DFT results

formula	functional	remark	result
P-6m2 MoP(10-11) on Fm-3m SrS(100)	r²SCAN+rVV10	this method failed a lab check: work of separation	work of separation 1.45 J/m²
hexagonal Ta2GaC (0001)/hexagonal AlN (11-20) stack, coincidence cell 3	r²SCAN+rVV10	this method failed a lab check: work of separation	work of separation 2.76 J/m²
cubic NaF (100)/orthorhombic MgSiN2 (100) stack	r²SCAN+rVV10	-	work of separation 0.960 J/m²; shortest nearest-neighbor distance across the interface 1.73 Å; interface dipole potential step ΔV -2.93 eV
Ir (111) bonded to baddeleyite-type ZrO2 (001)	r²SCAN+rVV10	this method failed a lab check: a work of adhesion's change between two substrates	work of separation 1.45 J/m²; min(W_sep, 2γ_metal) 1.45 J/m²; contact angle (CA) 120 degrees